r2SCAN meta-GGA run on GeO₅Sr₃ (I4cm) finished: crystal density = 5.18 g/cm3, formation energy ΔEcp relative to the most competing phases = 24 meV per atom, cohesive energy = 5.38 eV/atom
r2SCAN meta-GGA run on K2NiF4-type Ca₂O₄Si finished: crystal density = 3.87 g/cm3, formation energy ΔEcp relative to the most competing phases = 157 meV per atom, cohesive energy = 6.04 eV/atom [experiment: Ca2O4Si (phase not stated): density = 3.28 g/cm³ (293 K)]
r2SCAN meta-GGA run on K3TbF6 (P21/c) finished: crystal density = 3.48 g/cm3, formation energy ΔEcp relative to the most competing phases = 31 meV per atom
r2SCAN+U run on CrNbO₄ (C2/m) finished: crystal density = 4.62 g/cm3, formation energy ΔEcp relative to the most competing phases = -19 meV per atom
r2SCAN meta-GGA run on Ag₂GeS₄Sr (I4̄2m) finished: crystal density = 4.64 g/cm3, formation energy ΔEcp relative to the most competing phases = -21 meV per atom, cohesive energy = 3.77 eV/atom [experiment: density = 4.688 g/cm³ (tetragonal, calculated from X-ray cell)]
r2SCAN meta-GGA run on HgMg₄S₅ (R3m) finished: crystal density = 3.26 g/cm3, formation energy ΔEcp relative to the most competing phases = 38 meV per atom, cohesive energy = 3.56 eV/atom
r2SCAN meta-GGA run on GeIn₂Te (I4̄2d) finished: crystal density = 5.45 g/cm3, formation energy ΔEcp relative to the most competing phases = -9 meV per atom, cohesive energy = 2.99 eV/atom
DFT (PBEsol) run on RuSi₂ (Cmce) finished: crystal density = 6.30 g/cm3, formation energy ΔEcp relative to the most competing phases = -32 meV per atom
r2SCAN meta-GGA run on Ir₃PY (P4/nmm) finished: crystal density = 13.89 g/cm3, formation energy ΔEcp relative to the most competing phases = 18 meV per atom, cohesive energy = 6.64 eV/atom, DOS at the Fermi level = 0.62 per eV per atom
r2SCAN+rVV10 run on monoclinic CaO₆Sr₂W finished: crystal density = 5.99 g/cm3, formation energy ΔEcp relative to the most competing phases = -42 meV per atom, cohesive energy = 6.27 eV/atom
r2SCAN+rVV10 run on YThAs2 (R-3m) finished: crystal density = 7.61 g/cm3, formation energy ΔEcp relative to the most competing phases = 6 meV per atom, cohesive energy = 5.91 eV/atom, DOS at the Fermi level = 0.36 per eV per atom
optB86b-vdW run on GaSr₂ (C2/m) finished: crystal density = 3.48 g/cm3, formation energy ΔEcp relative to the most competing phases = 26 meV per atom, DOS at the Fermi level = 0.99 per eV per atom
r2SCAN meta-GGA run on Ga₃N₃OZn (Pmn2₁) finished: crystal density = 6.01 g/cm3, formation energy ΔEcp relative to the most competing phases = 5 meV per atom, cohesive energy = 4.30 eV/atom
r2SCAN meta-GGA run on B₂CLuNi₂ (I4/mmm) finished: crystal density = 8.67 g/cm3, formation energy ΔEcp relative to the most competing phases = -19 meV per atom, cohesive energy = 6.16 eV/atom, DOS at the Fermi level = 0.54 per eV per atom
r2SCAN+rVV10 run on Hf3N4 (Pnma) finished: crystal density = 12.32 g/cm3, cohesive energy = 7.49 eV/atom [experiment: Hf3N4 (cubic (c-Hf3N4), I-43d): density = 13.06 g/cm³]
r2SCAN meta-GGA run on RaS₃V (Cmc2₁) finished: crystal density = 5.10 g/cm3, formation energy ΔEcp relative to the most competing phases = 0 meV per atom, cohesive energy = 4.64 eV/atom
r2SCAN meta-GGA run on Cu₅P₂Sr (R3̄m) finished: crystal density = 5.77 g/cm3, formation energy ΔEcp relative to the most competing phases = 207 meV per atom, cohesive energy = 3.71 eV/atom, DOS at the Fermi level = 0.43 per eV per atom
optB86b-vdW run on BC₂Y₂ (I4/mmm) finished: crystal density = 4.95 g/cm3, formation energy ΔEcp relative to the most competing phases = -10 meV per atom, DOS at the Fermi level = 0.50 per eV per atom
r2SCAN meta-GGA run on BeCdGe₂Sb₄ (I4̄) finished: crystal density = 5.51 g/cm3, formation energy ΔEcp relative to the most competing phases = 49 meV per atom, cohesive energy = 2.83 eV/atom
r2SCAN meta-GGA run on As₆BaPt₄ (C2/c) finished: crystal density = 10.25 g/cm3, formation energy ΔEcp relative to the most competing phases = -47 meV per atom, cohesive energy = 4.59 eV/atom
r2SCAN+rVV10 run on SSb₂Te₂ (Pnma) finished: crystal density = 5.88 g/cm3, formation energy ΔEcp relative to the most competing phases = 47 meV per atom, cohesive energy = 2.86 eV/atom
HSE06 hybrid DFT run on KO₃PdSm (C2/m) finished: crystal density = 6.21 g/cm3, formation energy ΔEcp relative to the most competing phases = -23 meV per atom
r2SCAN meta-GGA run on B₂BaO₅Zn (C2) finished: crystal density = 4.26 g/cm3, formation energy ΔEcp relative to the most competing phases = 4 meV per atom, cohesive energy = 5.93 eV/atom
r2SCAN meta-GGA run on AgSb₃Zr₅ (P6₃/mcm) finished: crystal density = 7.99 g/cm3, formation energy ΔEcp relative to the most competing phases = -13 meV per atom, cohesive energy = 5.04 eV/atom, DOS at the Fermi level = 0.49 per eV per atom
r2SCAN meta-GGA run on Mg₃O₈V₂ (Cmce) finished: crystal density = 3.52 g/cm3, formation energy ΔEcp relative to the most competing phases = -28 meV per atom, cohesive energy = 5.70 eV/atom [experiment: density = 3.473 g/cm³ (orthorhombic, calculated from X-ray cell)]
r2SCAN meta-GGA run on Mg₃O₆Te (R3̄) finished: crystal density = 4.47 g/cm3, formation energy ΔEcp relative to the most competing phases = -49 meV per atom, cohesive energy = 4.78 eV/atom [experiment: density = 4.45 g/cm³ (single crystal, X-ray density, X-ray diffraction)]
r2SCAN meta-GGA run on Fe₄Ti₅V (R3̄m) finished: crystal density = 6.43 g/cm3, formation energy ΔEcp relative to the most competing phases = 22 meV per atom, cohesive energy = 4.84 eV/atom, DOS at the Fermi level = 0.27 per eV per atom
r2SCAN meta-GGA run on Sc9Ni5Ge8 (Immm) finished: crystal density = 5.72 g/cm3, formation energy ΔEcp relative to the most competing phases = 61 meV per atom, cohesive energy = 4.92 eV/atom, DOS at the Fermi level = 0.46 per eV per atom
r2SCAN meta-GGA run on SnTaS2 (P63/mmc) finished: crystal density = 7.19 g/cm3, formation energy ΔEcp relative to the most competing phases = 2 meV per atom, cohesive energy = 5.23 eV/atom, DOS at the Fermi level = 0.25 per eV per atom [experiment: density = 7.31 g/cm³ (density from cell, neutron powder diffraction)]
r2SCAN meta-GGA run on PtSn₃Sr (I4mm) finished: crystal density = 8.07 g/cm3, formation energy ΔEcp relative to the most competing phases = -3 meV per atom, cohesive energy = 4.10 eV/atom, DOS at the Fermi level = 0.33 per eV per atom
r2SCAN meta-GGA run on TaW5 (Cmmm) finished: crystal density = 18.81 g/cm3, formation energy ΔEcp relative to the most competing phases = -6 meV per atom, cohesive energy = 8.04 eV/atom, DOS at the Fermi level = 0.34 per eV per atom
r2SCAN meta-GGA run on Al₈CoTi₂ (P4/mmm) finished: crystal density = 3.67 g/cm3, formation energy ΔEcp relative to the most competing phases = 20 meV per atom, cohesive energy = 4.31 eV/atom, DOS at the Fermi level = 0.37 per eV per atom